Calculated properties

hybrid DFT (HSE06) gives a substitutional I impurity at the Te site (4-fold site) in Sc4GeTe4 (C2/m) (1 in 24) an energy of substitution of 0.03 eV.
WC predicts that a neutral vacancy on the Au sublattice (next to 2 Ag and 10 Au) in Au7Ag2 (P-31m) (27-atom cell) (remark: doubtful) has a DOS within ~0.4 eV of E_F of 0.328 states/eV per atom.
DFT (r2SCAN) gives a neutral vacancy on the Mg sublattice in ordered Mg0.25Zn0.75O (I4/mmm) (40-atom cell) a mean outward relaxation of the nearest neighbours around the defect of 0.159 angstrom and a largest atomic shift in the host crystal of 0.180 angstrom.
mBEEF gives a substitutional Mo impurity at the Si site in Mg2SiO4 (Cmc21) (1 in 6) (remark: doubtful: differences from other cells or methods may come from unequal k-meshes, smearings or other settings) a maximum site-projected spin moment of 1.667 μB.
DFT (r2SCAN) gives As substituting for Ge (site 4 of 4) in Ge4C (P-1) (1 in 24) a unit cell dimension a of 3.737 angstrom, a b-axis lattice constant of 5.251 angstrom, a length of lattice vector c of 9.754 angstrom, a mean dopant–neighbour distance over the 4 closest atoms of 2.439 angstrom and a change in cell volume per atom of 0.564 %.
DFT (r2SCAN) predicts that NdAlSi2 (P-3m1) has an average volume per atom of 20.8 A^3/atom.
optB88-vdW predicts that A15 Ta3Au (Pm-3n) has a DOS within ~0.4 eV of E_F of 1.121 states/eV per atom.
TM gives the (100) surface plane of ScMnPt2 (I4/mmm) (6.1 Å film) a workfunction of 4.09 eV.